Simulation summary

crystal, space group, case, functional, remark, result
calcium tungsten oxide Ca2WO5, No. 14, -, r²SCAN, -, net spin moment 0.00 μB/atom
barium tantalum vanadium oxide Ba3Ta2VO9, No. 164, -, r²SCAN, -, average volume per atom 13.6 Å³ per atom
lithium uranium zirconium nitride Li14UZr6N14, No. 147, -, r²SCAN, -, average volume per atom 10.3 Å³ per atom
o-Zr3N4, -, -, r²SCAN, -, electronic contribution to the dielectric constant from r2SCAN 9.64
cobalt nickel copper telluride Co3Ni2CuTe2, No. 156, -, r²SCAN, -, average volume per atom 17.1 Å³ per atom
BaAg2SiSe3S, No. 8, (11-1) surface, r²SCAN+rVV10, -, γ_surf 0.56 J/m^2
beryllium hafnium nitride BeHfN2, No. 156, -, r²SCAN, -, ΔH_f -1.46 eV atom⁻¹
intermetallic MgPtCd, No. 216, (331) surface, r²SCAN, -, γ_surf 0.90 J/m^2
Li4Mg2GeSi3Te4S8, No. 1, -, r²SCAN, with spin-orbit coupling, E_compound − E_competing phases 81 meV per atom
intermetallic TiPt2Cd, No. 123, -, r²SCAN, the magnetic order is undecided, energy by which FM order is favored over the best competing order -2 meV per magnetic atom
ZnGa2GeAsP3, No. 8, -, r²SCAN, -, compression modulus 82 GPa
CuPN2, No. 122, -, HSE06, -, theoretical minimum vertical gap between the valence and conduction bands 3.66 eV
platinum tin germanide Pt2SnGe2, No. 194, -, r²SCAN, -, compression modulus 136 GPa
intermetallic ZrPt3, No. 194, -, r²SCAN, -, ΔH_f -1.10 eV atom⁻¹
thallium lanthanum oxide TlLa2O2, No. 139, -, r²SCAN, -, net spin moment 0.00 μB/atom
intermetallic Zr6Co5Bi6, No. 25, -, r²SCAN, -, G 61 GPa; elastic modulus 156 GPa